Calculations on the gas-phase dissociative electron attachment e⁻ + RuMeCl → RuMe + Cl⁻ with CCSD(T)//ωB97X-D3(BJ) (remark: not checked against measurements; a ground state's spin is unsure) yield a thermochemical reaction threshold ΔE(0 K) of 0.22 eV. Calculations on a Zn atom (bonded to 4 O; to 5 O without the defect; 3.51 Å from the defect) at an O vacancy holding one H (charge -1; as H on metal; the missing O was bonded to 1 Ga and 3 Zn; nearest metals Zn at 1.4 Å, Zn at 1.4 Å, Zn at 1.6 Å, Zn at 3.4 Å and Zn at 3.4 Å) in amorphous In-Ga-Zn oxide (In:Ga:Zn = 1:3:6) with DFT-r2SCAN (remark: such values missed their lab check; a learned potential made the glass; metals trap two of the electrons, and in HSE06 such forms are almost never as stable as charge +1) yield a nuclear quadrupole coupling constant C_Q of ⁶⁷Zn of -26.4 MHz and an EFG asymmetry parameter η of 0.70. With ωB97M-V/C-PCM//B3LYP-D4, we obtain for the aqueous cleavage of the Si-Si bond of SiH-Si under the dimer of a nine-atom cage cut from Si(100) and capped with H (a cluster model of silicon) by HF (3 further explicit waters, etchant at 1 mol/L, direct path with no adduct) (remark: this method missed its lab check; rough, as its top isn't a saddle) an activation free energy at 25 °C (largest rise from the reactants or any earlier minimum) of 130.3 kJ mol⁻¹ and a log10 of the Eyring rate constant per bond (s⁻¹) at 25 °C and 1 M etchant of -10.0. Calculations on dissociation of adsorbed SiH₃Cl into SiH₃* and Cl* on Si-terminated t-MoSi₂(112) (tetragonal) with harmonic transition-state theory on optB88-vdW//rev-vdW-DF2 (remark: the same calculation in rev-vdW-DF2 missed its lab check on barriers) yield a log10 of the forward rate coefficient in s⁻¹ at 200 °C of 7.2, a log10 of the forward rate coefficient in s⁻¹ at 300 °C of 7.9, a log10 of the forward rate coefficient in s⁻¹ at 400 °C of 8.4, a base-10 logarithm of the per-site reverse rate constant in s⁻¹ at 300 °C and unit coverages of -2.3 and a log10 γ at 300 °C, γ = reaction probability per gas-surface collision of -3.9.